Task: estimate the binary-encounter-Bethe (BEB) theory on Hartree-Fock orbitals with an ωB97M-V threshold result for gaseous TiF4(PMe3) (name: tetrafluoro(trimethylphosphine)titanium) (remark: not checked against measurements; Hartree-Fock's electronic state may differ from DFT's).
Answer: total electron-impact ionization cross section at 10 eV 0.0369 Å², total electron-impact ionization cross section at 12 eV 0.329 Å², total electron-impact ionization cross section at 15 eV 0.903 Å², total electron-impact ionization cross section at 20 eV 3.55 Å², total electron-impact ionization cross section at 30 eV 9.26 Å² and total electron-impact ionization cross section at 50 eV 14.8 Å²

Task: estimate the r2SCAN-D4//ωB97X-D3(BJ) result for the gas-phase dissociation GeMe3(NMe2) → GeMe2(NMe2) + CH3 (remark: not checked against measurements).
Answer: BDE(0 K) 2.96 eV

Task: estimate the r2SCAN+rVV10 result for tetragonal (P42/nmc) HfO2 with La on 12.5% of the cation sites and Nb on 12.5% of the cation sites (stress-free, one quasi-random Hf24La4Nb4O64 cell).
Answer: mean atomic charge of La from Bader analysis 2.16 e, mean atomic charge of Hf from Bader analysis 2.74 e, mean atomic charge of Nb from Bader analysis 2.83 e and mean atomic charge of O from Bader analysis -1.34 e

Q: What does HISS give for interstitial F in amorphous In-Ga-Zn-O with an In:Ga:Zn atomic ratio of 5:1:3 (site of a threefold-coordinated fluoride anion at charge -1, F bound to In at 2.16 and 2.23 Å and Zn at 2.30 Å, E_F at the bottom of the conduction band, ½F2 reference) (remark: a learned potential made the glass; not checked against measurements; one site in one model)?
A: The energy of formation for charge state -1 is -3.87 eV.

Task: estimate the TASK on r2SCAN geometries result for 3C-SiC (space group F-43m) with 1.56% of the C atoms replaced by Bi (7.6×10²⁰ cm⁻³) (regularly spaced neutral dopants, constrained to the pristine r2SCAN cell, no SO coupling) (remark: not checked against measurements).
Answer: band velocity renormalization v/v_undoped at the Fermi surface (corrected for Brillouin-zone folding) 1.02, Bloch character of the unfolded band at the Fermi energy 73 %, Bi-projected weight of the band at E_F 3.9 % and replaced-atom character of the undoped band at the Fermi surface 0.4 %

Q: What does HSE06 give for a vacant N site in c-BN (lowest-energy configuration for each charge state) (remark: not checked against measurements)?
A: The diagonal component of the isotropic elastic dipole tensor, P_11 = P_22 = P_33 (charge state +1, E_F at VBM, positive for lattice expansion) is -2.1 eV.

Task: estimate the r2SCAN-D4/SMD//B3LYP-D4 with no outer waters result for the aqueous conversion of [Co(C2H5O7P2)(H2O)4]⁻ (octahedral, quartet, ligand bound by 2 phosphoryl O, protonated at alcohol O and phosphoryl O) to [Co(C2H5O7P2)(H2O)3]⁻ (octahedral, quartet, ligand bound by 3 phosphoryl O, protonated at alcohol O and phosphoryl O) (balanced by liquid water; ligand, in any protonation state: 1-hydroxyethane-1,1-diphosphonate) (remark: not checked against measurements).
Answer: ΔG° at 25 °C 11.0 kJ mol⁻¹

Q: What does RPBE give for a vacant Cu site in trigonal Cu2Al3 (No. 164) (remark: the same calculation in r2SCAN missed its lab check on diffusion in compounds; a lower path may exist)?
A: The E_m in the basal plane is 1.32 eV, the activation energy for diffusion in the basal plane (formation + migration), stoichiometric crystal at 300 °C is 1.49 eV, the c-axis migration barrier is 1.56 eV and the defect formation energy plus migration barrier along the c axis, stoichiometric crystal at 300 °C is 1.73 eV.

Q: What does ωB97X-D3(BJ) give for the gas-phase reaction Ru(chd)(CO)2 + SiF(OH)(OSiH3)2 → RuH(OSiF(OSiH3)2)(chd)(CO)2 (second reactant: a molecular model of a silanol beside a fluoride; surface modeled: silica; chd: 1,3-cyclohexadiene) (remark: the path may end in a higher isomer of the product)?
A: The Ru Hirshfeld charge (product) is 0.37 e.

Q: What does r2SCAN+rVV10 give for perovskite SrTiO3 ((001) film at -1% biaxial strain, space group I4cm) (remark: not checked against measurements)?
A: The effective CN of Ti atoms is 5.9, the greatest distance of any Ti atom from its ideal site is 0.07 Å and the greatest distance of any O atom from its ideal site is 0.18 Å.

Q: What does PBEsol ΔSCF on r2SCAN+rVV10 geometries give for a Zr atom (in C6H18N3Zr; bonded to 3 N, and to Si of the surface) of the adsorbed product of the step Si-H* + Zr(NMe2)4 → Si-Zr(NMe2)3* + HNMe2 on (2×1)-reconstructed Si0.5Ge0.5(100) with each dimer atom capped by a single H (adsorption density 0.82 nm⁻²) (remark: its lab check passed, but had no case like this; one random arrangement of the alloy; its calibration, in a metal, may not carry over; the product may have lower forms; less sure for a transition metal in a compound)?
A: The Zr 3d5/2 binding energy (referenced to the vacuum level of the adsorbate-free surface, calibrated to one measured line) is 184.78 eV.

Q: What does HSE06-D3(BJ)//r2SCAN+rVV10 give for the reaction [C2H2N3]* + Mo(CO)6 → [C2H2N3]Mo(CO)5* + CO at a full inhibitor layer of 1,2,4-triazole (bound by triazole + OH* → C2H2N3* + H2O; 2.7 per nm²), less one molecule per cell, on amorphous Al2O3 with 7.2 OH per nm² (1.11 nm² cell) (remark: not checked against measurements; one patch of a glass that a learned potential made; the slab has a lower form)?
A: The E(adsorbed products) − E(separated reactants) is -0.18 eV.

Q: What does B2GP-PLYP-D3(BJ)//ωB97X-D3(BJ) give for the gas-phase dissociation ZnMe(OSiH3) → ZnMe + SiH3O (remark: not checked against measurements)?
A: The BDE(0 K) is 4.75 eV.

Task: estimate the r2SCAN+rVV10 result for S_i within the layer of freestanding monolayer MoS2 (2H phase) under a biaxial tensile strain of 2% (remark: the same atoms are lower as another defect; not checked against measurements).
Answer: ΔH_f for q = 0 with α-S as the reservoir 5.32 eV, formation energy in charge state 0 with the chemical potentials at the Mo-rich limit 6.69 eV and formation energy in charge state 0 with the chemical potentials at the S-rich limit 5.32 eV

Q: What does r2SCAN+rVV10 give for antipolar orthorhombic (Pbca) Hf0.5Zr0.5O2 with Gd on 3.12% of the cation sites, Sc on 3.12% of the cation sites and compensating vacancies on 1.56% of the O sites (stress-free, one quasi-random Hf15Zr15GdScO63 cell) (remark: not checked against measurements)?
A: The ΔE vs. Pca2_1 is -14.2 meV per formula unit.

Task: estimate the HSE06 result for near-interface V_N in a SiO2/Si3N4 stack (0.3 Å from interface 2 in a-Si3N4, coordinated by 3 Si) (remark: one site in one model; a metastable level; this method missed its lab check).
Answer: 0/-1 trap level above the valence band edge of amorphous SiO2 4.39 eV and depth of the (0/-1) defect level below the conduction band edge of amorphous SiO2 3.09 eV

Q: What does r2SCAN+rVV10//rev-vdW-DF2 give for MoO2* → MoO* + O* on the Si-terminated Mo3Si(110) surface (remark: the same calculation in rev-vdW-DF2 missed its lab check)?
A: The forward activation barrier from the adsorbed reactant is 1.28 eV.

Task: estimate the ωB97X-D3(BJ) result for gaseous SnF2Br⁻ (singlet, anion of: bromodifluorotin).
Answer: harmonic frequency 1 of 6 (lowest to highest) 113 cm⁻¹, harmonic frequency 2 of 6 (lowest to highest) 127 cm⁻¹, harmonic frequency 3 of 6 (lowest to highest) 184 cm⁻¹, harmonic frequency 4 of 6 (lowest to highest) 207 cm⁻¹, harmonic frequency 5 of 6 (lowest to highest) 499 cm⁻¹ and harmonic frequency 6 of 6 (lowest to highest) 522 cm⁻¹

Q: What does rev-vdW-DF2//r2SCAN+rVV10 give for the reaction Mo(PhEt)2 → C16H19Mo* + H* (by C-H scission; Mo(PhEt)2 = bis(ethylbenzene)molybdenum) at a full inhibitor layer of acetic acid (bound by AcOH → C2H3O* + O* + ½ H2; 3.9 per nm²) on bare Mo(110) (1.54 nm² cell) (remark: not checked against measurements; its electronic state is in doubt)?
A: The activation barrier from the adsorbed state is 2.85 eV.

Task: estimate the r2SCAN on PBEsol geometries result for randomly distributed H interstitials in tetragonal MoSi2 (No. 139) (12.2 for every 100 atomic sites of the perfect crystal).
Answer: Fermi-level DOS per atom 0.23 states/(eV atom)

Q: What does r2SCAN+rVV10 give for a shorted capacitor of wurtzite Al0.67Sc0.33N (0001) between Pt(111) electrodes (8 cation planes thick, ordered alloy with zigzag chains of the rarer cation, fcc Pt strained to fit the film, abrupt single-domain model, with 1/3 H added for each outermost cation at its top interface, polarized away from the top interface, planes counted from the interface that the polarization points away from) (remark: not checked against measurements)?
A: The average Bader charge of the cations in cation plane 1 is 2.23 e, the average Bader charge of the cations in cation plane 2 is 2.24 e, the average Bader charge of the cations in cation plane 3 is 2.23 e, the average Bader charge of the cations in cation plane 4 is 2.23 e, the average Bader charge of the cations in cation plane 5 is 2.23 e and the average Bader charge of the cations in cation plane 6 is 2.23 e.

Q: What does PBEsol give for layered hexagonal (held flat) AlN with compensating vacancies on 2.08% of the cation sites and compensating vacancies on 2.08% of the N sites (no external stress, supercell composition Al47N47) (remark: not checked against measurements)?
A: The energy difference from the wurtzite phase, E − E_wurtzite is 136.8 meV per formula unit.

Q: What does a collision-limit estimate on PBE0-D3(BJ) give for the gas-phase reaction Co(acac)(cod) → Co(acac) + cod (acac: acetylacetonato, cod: 1,5-cyclooctadiene) (remark: not checked against measurements; the functionals disagree widely; a ground state's spin is unsure)?
A: The log10 of an upper bound on the high-pressure rate constant in s⁻¹ at 200 °C is -3.3, the log10 of an upper bound on the high-pressure rate constant in s⁻¹ at 300 °C is 0.7 and the log10 of an upper bound on the high-pressure rate constant in s⁻¹ at 400 °C is 3.5.

Task: estimate the harmonic transition-state theory on RPBE//rev-vdW-DF2 result for CHOH(a) → CH(a) + OH(a), CoSi(100), Co/Si termination.
Answer: 200 °C forward rate constant, log10(k/s⁻¹) 4.0, 300 °C forward rate constant, log10(k/s⁻¹) 5.6, 400 °C forward rate constant, log10(k/s⁻¹) 6.7 and log10 of the reverse rate constant in s⁻¹ at 300 °C, per site at unit coverages -2.6

Task: estimate the r2SCAN with HSE06 band edges result for interstitial N in rhombohedral YOF (R-3m) (remark: a lower state may be missing; the host's gap may be too narrow).
Answer: (2+/+) thermodynamic transition level above the valence band edge 1.95 eV, (2+/+) thermodynamic transition level below the conduction band edge 4.69 eV, (+/−) thermodynamic transition level above the valence band edge 2.78 eV and (+/−) thermodynamic transition level below the conduction band edge 3.86 eV

Task: estimate the transition-state theory on r2SCAN+rVV10 result for the reaction [C4H9S]* + MoO2Cl2 → Cl* + [C4H9S]MoO2Cl at a full inhibitor layer of butanethiol (bound by BuSH → C4H9S* + ½ H2; 6.1 per nm²) on bare Co(0001) (1.47 nm² cell, gas at 10 Pa) (remark: not checked against measurements; from a constrained structure, not a true saddle; the separated products may be too high; the top may be a constrained point on the way into the layer; with estimated vibrations).
Answer: lg(r_net / s⁻¹) per site, competing pathways excluded, T = 250 °C -19.2, lg(r_net / s⁻¹) per site, competing pathways excluded, T = 400 °C -15.1 and lg(r_net / s⁻¹) per site, competing pathways excluded, T = 550 °C -12.4

Task: estimate the rev-vdW-DF2 result for the reaction 5 Ta(CH3)3Cl2(g) + 32 SiHCl3(g) → Ta5Si3(s) + 15 SiCl3CH3(g) + 14 SiCl4(g) + 27/2 H2(g) + 5 HCl(g) (remark: this method missed its lab check, putting depositions too far uphill).
Answer: reaction energy (electronic) -12.22 eV, Gibbs free energy of reaction at 200 °C and 1 bar partial pressure of each gas -15.50 eV, Gibbs free energy of reaction at 300 °C and 1 bar partial pressure of each gas -16.12 eV and Gibbs free energy of reaction at 400 °C and 1 bar partial pressure of each gas -16.76 eV

Task: estimate the r2SCAN+rVV10 result for a full inhibitor layer of ethanol (bound by EtOH → C2H5O* + ½ H2) on clean (111) facet of Pt (inhibitor coverage 4.2 nm⁻² (molecules), 1.67 nm² cell) (remark: this method missed its lab check on layers' densities and losses).
Answer: layer-averaged reaction energy per molecule -0.63 eV and ΔE_rxn for re-adsorbing the most weakly bound molecule -0.33 eV

Q: What does r2SCAN+rVV10 give for one Xe atom in hydrogenated amorphous silicon nitride (SiN:H) with 20% H (modelled as Si44N62H26) (at one cell's bottleneck, in a ring of 6 Si, 5 N and 1 H atoms, centred 0.79 Å from the nearest atom of the undisturbed glass, closest contact Xe to H 2.36 Å, at the transition state) (remark: the glass is a bond-switching model; bonds of the glass change)?
A: The Xe Bader charge is 0.02 e, the maximum host-atom displacement is 1.67 Å and the strain energy E_strain of the host glass is 3.57 eV.

Q: What does CCSD(T)//ωB97X-D3(BJ) give for the ion-pair process e⁻ + RuBr2(CO)2 → [RuBr2(CO)]⁻ + [CO]⁺ + e⁻ (gas phase) (remark: not checked against measurements)?
A: The thermochemical onset at 0 K is 12.33 eV.

Task: estimate the transition-state theory on optB88-vdW//r2SCAN+rVV10 result for the reaction [C2H2N3]* + Hf(NMe2)4 → NMe2* + [C2H2N3]Hf(NMe2)3 (Hf(NMe2)4 = tetrakis(dimethylamido)hafnium) at a full inhibitor layer of 1,2,4-triazole (bound by triazole + OH* → C2H2N3* + H2O; 3.4 per nm²) on OH-terminated amorphous SiO2 (4.1 OH nm⁻²) (cell footprint 1.45 nm², gas pressure set to 10 Pa) (remark: not checked against measurements; from a constrained structure, not a true saddle; one patch of a glass that a learned potential made; the slab has a lower form; with estimated vibrations).
Answer: Arrhenius activation energy of the reaction from the adsorbed state at 250 °C 0.87 eV, log10[k(250 °C)/s⁻¹] for the adsorbed precursor state reacting 4.7, log10 k_r (reverse reaction, k_r in s⁻¹) at 250 °C -2.2 and log10 of the reaction probability at 250 °C -5.5

Task: estimate the one-shot HSE06 on r2SCAN+rVV10 orbitals and geometries result for an unsupported (101) nanosheet comprising 16 cationic layers of orthorhombic Pca21-ZrO2 (without surface passivation, polar axis along [001], surfaces designated by the film's polarization as cut) (remark: not checked against measurements; the film left that phase as it relaxed, and what it became depends on the search).
Answer: slab energy in excess of the bulk crystal divided by the total area of both surfaces 1.786 J/m^2 and ΔE_tot w.r.t. the bulk P21/c phase 320.8 meV per cation